r²SCAN run on BaRuIrGe2 in I-4m2, (100) surface, 17.1 Å film finished: calculated Eg = 0.00 eV
HSE run on V3NbAs4Te4 in C2, No. 5 finished: calculated Eg = 0.00 eV
HSE run on MgCdS2 in Pmmn, (010) surface, 13.2 Å film finished: calculated Eg = 2.20 eV
GGA-PBEsol run on Sc3Ga4Ge2 in P-62m, (10-10) surface, 17.8 Å film finished: calculated Eg = 0.00 eV
HISS run on CdCaBaAs2 in Cmc21, No. 36 finished: calculated Eg = 1.59 eV
HSE12 run on Rh2Mg in P63/mmc, No. 194, (10-10)-oriented surface, 8.8 Å film finished: calculated Eg = 0.00 eV
HISS run on MnBiS2Br in C2/m, (100) surface, 18.7 Å film (remark: not the ground state) finished: calculated Eg = 1.66 eV
GW (G₀W₀@r2SCAN) run on AgHS in Aem2, sheet, 2 layers finished: calculated Eg = 3.19 eV
GGA-PBEsol run on Ti in R-3m, No. 166, (11-20)-oriented surface, 5.8 Å film finished: calculated Eg = 0.00 eV [experiment: bulk Ti (hexagonal): band gap = 0 eV (a metal, no gap)]
r2SCAN+SOC run on Zr3MoC2N2 in Cm, (010) surface, 6.4 Å film finished: calculated Eg = 0.00 eV
WC run on Pt3Co4Rh in C2/m, No. 12, (010)-oriented surface, 5.3 Å film finished: calculated Eg = 0.00 eV
HSE run on Bi2CeLi3 in P-3m1, No. 164 finished: calculated Eg = 0.22 eV
HSE06+D3(BJ) run on TaHfTe in P4/nmm, No. 129 finished: calculated Eg = 0.00 eV
MGGAC run on GaInS2 in C2/c, No. 15, (010)-oriented surface, 11.9 Å film finished: calculated Eg = 0.40 eV
HSE run on PdGd2BaO5 in P4/mbm, No. 127 finished: calculated Eg = 4.06 eV
HSE run on Zn2Cd3S2Se3 in R3m, No. 160, (11-20)-oriented surface, 6.1 Å film finished: calculated Eg = 2.66 eV